At the ωB97M-V/SMD//B3LYP-D4 with no outer waters and a literature proton hydration energy level, the protolytic equilibrium [Al(C<sub>2</sub>H<sub>5</sub>O<sub>7</sub>P<sub>2</sub>)(H<sub>2</sub>O)<sub>4</sub>] ⇌ [Al(C<sub>2</sub>H<sub>5</sub>O<sub>7</sub>P<sub>2</sub>)(OH)(H<sub>2</sub>O)<sub>3</sub>]⁻ + H⁺ in aqueous medium (ligand, in any protonation state: 1-hydroxyethane-1,1-diphosphonate) (remark: this method missed its lab check; the method's mean absolute error on like measurements is 4.1 log units) shows an acid dissociation exponent at 25 °C of 3.0 and a ΔG° of reaction at 25 °C of 17.4 kJ mol⁻¹.